Calculated properties

| compound | symmetry | method | electronic density of states near the Fermi level (within about 0.2 eV) [states/eV per atom] |
|---|---|---|---|
| ZrNi4Sn | F-43m, #216 | HSE12+SOC | 0.599 |